First-principles data

Crystal	Space group	System	Theory	Remark	Result
TiAgGa$_2$	Fm-3m, #225	using the TiAgAl$_2$ cell parameters	PBE	-	mean distance to the nearest neighbour 2.776 Å; mean distance from the Ga site to its 8 nearest neighbours 2.776 Å
B2 CoFe	-	-	EAM (force field)	without LO-TO splitting	top optical phonon 288 cm⁻¹
HfZrSi8C10	Cm	-	PBE	-	mean electron mass 0.36 electron masses
Ir$_2$Si	P6$_3$/mmc, #194	20 GPa	PBEsol	-	volume 13 Å³ per atom
Zn2SnHfO6	R3	-	PBE	-	mean electron mass 0.28 electron masses
Pt$_3$IrGeSi$_3$	Pm, #6	-	optB88-vdW	doubtful: it includes the strain energy of another functional's geometry	energy of formation -0.6 eV per atom
Be2C	Fm-3m	-2.25% uniaxial strain along [111]	PBE	-	mean electron mass 0.30 electron masses
NbMoSe$_3$S	P3m1, #156	-1.5% biaxial strain parallel to (0001)	GFN1-xTB (tight binding)	-	density of states at the Fermi level 0.952 states/eV per atom; energy relative to the unstrained cell 3.505 meV/atom; mean in-plane stress, positive in tension -2.232 GPa